{"compound": "amorphous SiO2 with 4.1 OH per nm²", "system": "band of the C-C stretch of CH3 bonded to C (mixed with the N-C stretch of CH3 bonded to N; the higher in wavenumber of 2 such; 2 modes per cell) at the reacting site before the step O-H* + (O)2Hf(NEtMe)2* → (O)3Hf(NEtMe)* + HNEtMe (earlier: Hf(NEtMe)4 binds at O-H and loses NEtMe as HNEtMe, then the grafted group loses NEtMe as HNEtMe to another O-H), 1.5 nm² cell", "method": "GGA-PBEsol", "remark": "one small patch, and a learned potential made the glass", "mean length of the bonds involved in the stretch [Å]": 1.517}
{"compound": "β-Si3N4(0001) with 6.0 NH2 and 6.0 NH per nm²", "system": "band of the symmetric C-H stretch of CH3 bonded to N (3 modes per cell) at the reacting site before the step N-Hf(NH2)(NMe2)2* + NH3 → N-Hf(NH2)2(NMe2)* + HNMe2 (earlier: Hf(NMe2)4 binds at N-H and loses NMe2 as HNMe2, then NH3 replaces the grafted group's NMe2 with NH2, releasing HNMe2), 1.5 nm² cell", "method": "r²SCAN+rVV10", "mean length of the bonds involved in the stretch [Å]": 1.104, "Cartesian harmonic force constant k coupling the two atoms along their bond [eV/Å²]": 26.4}